First-principles data

Q: What does optB88-vdW//rev-vdW-DF2 give for the reaction HI* → H* + I* on Al-terminated D023-ZrAl3(110) (remark: not checked against measurements)?
A: The reaction energy at infinite separation of the adsorbed species is -1.90 eV.

Q: What does HSE06 ΔSCF on r2SCAN+rVV10 geometries give for a surface Si atom (bonded to 3 N, and to N of the adsorbate; 0.3 Å below the adsorbate-free surface's top heavy atom; one of 3 alike) beside intact adsorbed Ti(NMe2)4 on bare β-Si3N4(0001) (coverage 0.67 per nm²) (remark: its lab check passed, but had no case like this; the surface is metastable, as it has a lower form; at best metastable, as a reacted form is lower)?
A: The Si 2p3/2 core ionization energy (relative to the vacuum level of the surface with no adsorbate, calibrated using one experimental peak) is 106.86 eV and the XPS chemical shift of Si 2p3/2 from the substrate component is 0.04 eV.

Task: estimate the r2SCAN ΔSCF on HSE06 geometries result for a Si atom (bonded to 1 F at 1.60 Å, 1 O at 1.64 Å and 2 Si at 2.35 Å; bonded to the added F; 0.5 Å into the Si from the Si/SiO2 interface at the channel's lower face) at a Si dangling bond (backed by two Si and one O) with added F (charge 0; 0.2 Å into the amorphous SiO2 from the Si/SiO2 interface at the channel's lower face) in a stack of HfO2/nitrided SiO2/Si(001) (remark: atoms' shifts narrowly missed their lab check; one small model of the interface; the frozen core made Si's shifts 12% too large in test molecules).
Answer: Si 2p core-level shift relative to the same atom in the defect-free structure 0.84 eV

Q: What does r2SCAN+rVV10 give for a bilayer of BiTeI (I-Bi-Te from the bottom) on BiTeI (Te-Bi-I from the bottom) with its upper layer shifted 1/6 of the cell's long diagonal from AbC CbA stacking (sites lettered from the bottom, anions in capitals, AbC AcB is at 1/3) (remark: not checked against measurements)?
A: The energy referenced to the AbC AcB stacking order is 49.14 meV per unit cell, the distance from the top atomic plane of the lower layer to the bottom atomic plane of the upper layer is 3.776 angstrom and the electrostatic potential difference (vacuum above minus vacuum below) is 0.6 mV.

Q: What does r2SCAN+rVV10 give for bare TiO2-terminated tetragonal SrTiO3(001) after adsorption of 9.9 HCl per nm² (lateral cell area of 1.21 nm²) (remark: a rebuilt layer, which a real surface needn't reach)?
A: The N_broken (back bonds, per cell) is 13.

Task: estimate the PBE0-D3(BJ)//ωB97X-D3(BJ) result for the encounter complex in the gas-phase protolytic reaction of Ti(CH3)Cl3 with N2H4 yielding Ti(NH2NH)Cl3 and CH4 (S = 0) (remark: not checked against measurements).
Answer: H(298 K) − ΣH(free reactants, 298 K) -73.0 kJ mol⁻¹

Q: What does r2SCAN give for an O atom (bonded to 4 In at 2.09 to 2.56 Å) in amorphous In-Ga oxide (In:Ga = 3:1) (defect-free, quenched sample 6) (remark: such values missed their lab check; a learned potential made the glass; the sign means little, as η is near 1)?
A: The ¹⁷O C_Q is -2.39 MHz and the quadrupole asymmetry parameter η is 0.96.

Task: estimate the PBEsol on HSE06 geometries result for B on Al's site next to Zr on Al's site in wurtzite AlN (space group P63mc) (charge -1, spin 1, about Cs symmetry, nucleus: Zr with 5 N at 2.13 to 2.60 Å, part of the defect and with the most spin) (remark: hardly checked against measurements for such a metal; sensitive to the k-mesh; much of the isotropic part may be the PAW potential's error; the isotropic part is numerically unsure by about 3 MHz; the orbital term is left out, and may be large; the isotropic part lacks core polarization).
Answer: ⁹¹Zr Fermi contact term A_iso -1.29 MHz

Task: estimate the r2SCAN+rVV10 result for a cluster of 2 manganese atoms on the ruthenium (0001) surface with a quarter monolayer of oxygen ordered (2×2) in hcp hollow sites (lowest in energy among the flat-lying isomers) (remark: the slab's magnetism may be an artefact).
Answer: shortest Mn-Mn bond length in the cluster 2.68 angstrom, distance to the nearest surface O atom 1.99 angstrom, Q_Bader of the cluster 1.42 e, net Hirshfeld spin moment of the cluster 0.0 μB and cluster–substrate binding energy excluding the relaxation of the detached cluster (positive = bound) 6.22 eV

Task: estimate the binary-encounter-Bethe (BEB) theory on Hartree-Fock orbitals with an ωB97M-V threshold result for gaseous Se(NHMe)(NEtMe) (name: (ethylmethylamido)(methylamido)selenium) (remark: not checked against measurements).
Answer: electron energy at which the ionization cross section peaks 73 eV

Q: What does harmonic transition-state theory on rev-vdW-DF2 give for SiCl4* → SiCl3* + Cl* on the Si-terminated CoSi2(111) surface with 1.3 iPr-amd/nm² preadsorbed (1.49 nm² cell, iPr-amd: N,N'-diisopropylacetamidinate) (remark: this method missed its lab check on clean surfaces' barriers; the saddle is mainly another motion than the bond's breaking; may be too fast, as any rise to the separated fragments isn't counted)?
A: The log₁₀ of the forward rate constant k_f (s⁻¹) at 200 °C is 2.0, the log₁₀ of the forward rate constant k_f (s⁻¹) at 300 °C is 3.8, the log₁₀ of the forward rate constant k_f (s⁻¹) at 400 °C is 5.1 and the log10 of the probability of reaction per impinging gas molecule at 300 °C, provided the layer does not block it is -8.3.

Task: estimate the r2SCAN+rVV10 result for the reaction Si-C + H2S → Si-SH + H-C of one molecule with one Si-C bond in organosilicate glass (SiCOH) with CH2 as a quarter of its bridges (modelled as Si32C16O48H32) (at one 1.85 Å bond picked for a low transition state, with the attacked Si bonded to 2 O and 2 C, and the leaving C to 2 H and 2 Si at angles of 106°, 111° and 114° to the bond) (remark: not checked against measurements; the glass is a bond-switching model).
Answer: pre-reaction complex (PRC) formation energy from the free gas molecule and the empty glass host -0.60 eV